Simulation summary

crystal & symmetry & functional & result \\
\hline
ordered RbSnSb₀.₅As₀.₅ & #156 & r2SCAN+rVV10 & electron occupation of the 5s subshell per antimony atom 1.6; occupied Sb 5s band center relative to the valence band maximum -8.97 eV; electron occupation of the 5p subshell per antimony atom 3.7; occupied Sb 5p band center relative to the valence band maximum -2.31 eV; electron occupation of the 4s subshell per arsenic atom 1.7; occupied As 4s band center relative to the valence band maximum -10.65 eV \\
Zn₂Cr₂O₇ & #15 & r2SCAN+U & atomic volume 12.6 A^3/atom \\
Fe3GaGe2 & P6/mmm & r²SCAN & elastic stiffness constant C11 263 GPa; elastic stiffness constant C12 79.7 GPa; elastic stiffness constant C13 51.7 GPa; elastic stiffness constant C33 262 GPa; elastic stiffness constant C44 55.5 GPa \\
CoFe₃Sb₂(PO₄)₆ & #146 & r2SCAN+U & V_zz(Co) -15.6 ×10²¹ V/m²; Co-site field-gradient asymmetry parameter 0.00; absolute value of eQV_zz/h at the cobalt nucleus 158 MHz; maximum cobalt nuclear quadrupole resonance (NQR) frequency 33.9 MHz \\
Cs₃HgCl₅ & #62 & r2SCAN+rVV10 shifted to the HSE06 gap & direct absorption edge (α = 1 μm⁻¹) 4.34 eV; computed offset of the absorption onset above the band gap 0.08 eV; direct absorption edge (α = 10 μm⁻¹) 4.84 eV; 589 nm absorption coefficient due to k-conserving transitions 0.00 per μm; limiting efficiency of a 0.5-micrometre-thick solar cell based on the direct absorption spectrum 0.0 % \\
Fr2YAgI6 & Fm-3m & HSE & computed band-gap energy 3.66 eV \\
Fe₃CrV₄O₁₆ & #5 & r2SCAN+U & average electron effective mass 9.90 m_e \\
KMgP3O9 & P-6c2 & GW (G0W0@r2SCAN) & computed band-gap energy 8.91 eV \\
Y2NiRh & P21/m & r²SCAN & electron occupation of the 4d subshell per yttrium atom 2.0; E_F-referenced center of mass of the occupied Y 4d partial DOS -2.20 eV; electron occupation of the 3d subshell per nickel atom 8.9; E_F-referenced center of mass of the occupied Ni 3d partial DOS -1.70 eV; electron occupation of the 4d subshell per rhodium atom 8.5; E_F-referenced center of mass of the occupied Rh 4d partial DOS -2.56 eV \\
ordered NbW₁.₅Mo₁.₅ & #71 & r²SCAN & rigidity modulus 117 GPa; elastic modulus (E) 306 GPa; Poisson's ratio ν 0.31; density ρ 13.1 g/cm³; bulk modulus (K) 263 GPa; Ranganathan–Ostoja-Starzewski anisotropy index 0.22 \\
C₇H₅Br₂O₂Re & #11 & r2SCAN+rVV10 & absolute value of eQV_zz/h at the oxygen nucleus 0.430 MHz; maximum oxygen nuclear quadrupole resonance (NQR) frequency 0.121 MHz; V_zz(Br) 49.2 ×10²¹ V/m²; Br-site field-gradient asymmetry parameter 0.06; absolute value of eQV_zz/h at the bromine nucleus 367 MHz; maximum bromine nuclear quadrupole resonance (NQR) frequency 184 MHz \\
CaY₂Ag & #99 & r²SCAN & absorptive part of the interband relative permittivity at 3 eV 7.0; absorptive part of the interband relative permittivity at 5 eV 3.6 \\